Simulation summary

| crystal | case | theory | remark | mean adsorption energy per F atom, F taken from gaseous HF minus ½ H2, negative if exothermic [eV] |
|---|---|---|---|---|
| Al/Ru-terminated RuAl(110) surface covered by a layer of F atoms | 5.3 F atoms/nm² | r²SCAN+rVV10 on rescaled rev-vdW-DF2 geometries | the same calculation in rev-vdW-DF2 missed its lab check on pure metals; the slab may have a lower magnetic state | -1.12 |
| a layer of atomic F on the stepped Mo(321) surface | 10.8 F atoms/nm² | r²SCAN+rVV10 on rescaled rev-vdW-DF2 geometries | the same calculation in rev-vdW-DF2 missed its lab check on pure metals | -1.82 |